DFT results

DFT (r2SCAN) gives Ca2ScNi7P3 (space group I-4m2) a theoretical band gap of 0.0 eV.
hybrid DFT (HSE06) predicts that Cs₃Mg₂Pb₂Rb (space group Pm) has a theoretical band gap of 0.3 eV.
hybrid DFT (HSE06) gives Ag₂In₂STe₃ (space group C2) a theoretical band gap of 1.1 eV.
r²SCAN+U predicts that CuZn2F6 (space group P42/mnm) has a theoretical band gap of 2.7 eV.
hybrid DFT (HSE06) gives Cr₃S₅Tl (space group C2/m) a theoretical band gap of 1.6 eV.
hybrid DFT (HSE06) gives C₈H₁₀N₂OS (space group P-1) a theoretical band gap of 4.3 eV.
hybrid DFT (HSE06) predicts that HgC12N6H8Br2 (space group P-1) has a theoretical band gap of 2.5 eV.
DFT (r2SCAN) gives Al₃Pd₁₂Ti (space group P4/mmm) a theoretical band gap of 0.0 eV.
hybrid DFT (HSE06) predicts that ZnCO₃ (zinc carbonate) (space group Pnma) has a theoretical band gap of 5.9 eV.
r²SCAN+rVV10 gives C₈H₁₄N₄O₄S₂Zn (space group C2/c) a theoretical band gap of 2.8 eV.
DFT (r2SCAN) gives FeMoP (space group P2₁/m) a theoretical band gap of 0.0 eV.
r²SCAN+U predicts that CsO₆U₂ (space group P-1) has a theoretical band gap of 0.0 eV.
hybrid DFT (HSE06) predicts that Cs5O2 (space group C2/c) has a theoretical band gap of 0.0 eV.
hybrid DFT (HSE06) predicts that AlF₇Na₂Ni (space group Imma) has a theoretical band gap of 6.5 eV.
hybrid DFT (HSE06) gives Ba2AlBiSb (space group Pmmn) a theoretical band gap of 0.0 eV.
hybrid DFT (HSE06) predicts that GeTe₄Tl₂U (space group P2/m) has a theoretical band gap of 1.0 eV.